Simulation summary

r2SCAN meta-GGA run on Cs2PbBr4 (C2/m), +2% biaxial strain in the (010) plane finished: strain energy = 2.645 meV/atom, mean in-plane normal stress in the tension-positive convention = 0.515 GPa
SCAN run on Mg₂CdZnO₄ (No. 115), (001) biaxial strain, ε∥ = +3%, ε⊥ = 0 finished: strain energy = 18.33 meV/atom, mean in-plane normal stress in the tension-positive convention = 7.317 GPa
DFT (PBEsol) run on hexagonal perovskite BaNiO₃, (0001) biaxial strain, ε∥ = +3%, ε⊥ = 0 finished: strain energy = 15.46 meV/atom, mean in-plane normal stress in the tension-positive convention = 5.917 GPa
vdW-DF3-opt2 run on CsIF₆ (No. 148), +2% (10-10) biaxial strain finished: strain energy = 1.149 meV/atom, mean in-plane normal stress in the tension-positive convention = 0.649 GPa
PET-MAD-S 1.6 (machine-learned potential) run on Ba₂CaNbO₆ (No. 12), [100] axis strained uniaxially by -1.5% finished: strain energy = 1.569 meV/atom, applied uniaxial stress (σ > 0 for tension) = -2.181 GPa
PET-MAD-S 1.6 (machine-learned potential) run on TiS (No. 194), -3.6% strain along [1-100], no Poisson relaxation finished: strain energy = 11.97 meV/atom, applied uniaxial stress (σ > 0 for tension) = -7.301 GPa
r2SCAN meta-GGA run on Mg₃N₂ (No. 194), +1% (0001) biaxial strain finished: strain energy = 2.156 meV/atom, mean in-plane normal stress in the tension-positive convention = 2.860 GPa
SOGGA run on Bi₂S₃ (No. 167), [0001] axis strained uniaxially by +1.6% finished: strain energy = 0.524 meV/atom, applied uniaxial stress (σ > 0 for tension) = 0.410 GPa
PET-OMat-S+D3(BJ) (machine-learned potential) run on pyrite-type ZnO₂, -0.5% (110) biaxial strain finished: strain energy = 0.381 meV/atom, mean in-plane normal stress in the tension-positive convention = -1.193 GPa
CHGNet 0.3.0+D3(BJ) (machine-learned potential) run on SrAl₄O₇ (No. 15), +2% (001) biaxial strain finished: strain energy = 5.279 meV/atom, mean in-plane normal stress in the tension-positive convention = 3.127 GPa
GFN1-xTB (tight binding) run on ε-Ti₂N (No. 136), -3% (110) biaxial strain finished: strain energy = 13.61 meV/atom, mean in-plane normal stress in the tension-positive convention = -5.787 GPa
PET-OMat-S (machine-learned potential) run on GaAlB₂Sb₄ (No. 25), (001) biaxial strain, ε∥ = +3%, ε⊥ = 0 finished: strain energy = 18.35 meV/atom, mean in-plane normal stress in the tension-positive convention = 3.844 GPa